DFT results

| Compound | Space group | System | Method | Remark | Density of states within about 0.4 eV of the Fermi energy [states/eV per atom] |
|---|---|---|---|---|---|
| ScZr | #156 | neutral vacant Zr site (Va_Zr) (site 5 of 5), periodic cell with 40 atoms | LDA | - | 1.472 |
| Nb3In | #223 | Zn replacing In (Zn_In), sublattice concentration 1/8 | PBEsol | - | 1.293 |
| TaNbC2 | #164 | - | PW91 | - | 0.222 |
| NbWMo | #156 | neutral Mo-on-Nb antisite defect (Mo_Nb), periodic cell with 27 atoms | PBEsol | - | 0.495 |
| Nb6AlIn | #200 | neutral vacant Al site (Va_Al), periodic cell with 32 atoms | PBE | - | 1.250 |
| InSn | #119 | - | r²SCAN | - | 0.493 |
| ScZn12 | C2/m | neutral Zn vacancy (14-fold site), 26-atom cell | PBEsol | - | 0.300 |
| cubic Laves phase NbCr2 | - | Ti replacing Cr (Ti_Cr), sublattice concentration 1/16 | r²SCAN | - | 0.821 |
| rock-salt YSe | #225 | S replacing Se (S_Se), sublattice concentration 1/16 | r²SCAN | - | 0.492 |
| TiZrN2 | R-3m | neutral Ti vacancy, 28-atom cell | PBE | - | 0.297 |
| WC-type NbN | - | - | PBE | doubtful | 0.132 |
| TiIrSi2 | #26 | neutral vacant Ir site (Va_Ir), periodic cell with 32 atoms | LDA | - | 0.564 |
| Ti2CN | #166 | - | PBEsol | - | 0.311 |
| Sr2CuAsO6 | #225 | In replacing As (In_As), sublattice concentration 1/4 | PBE | doubtful | 0.538 |
| PtPdGe2 | #31 | neutral vacant Pd site (Va_Pd), periodic cell with 32 atoms | PBEsol | - | 0.299 |
| Ti8C5 | R-3m | neutral Ti interstitial, 26-atom cell | PBEsol | - | 0.529 |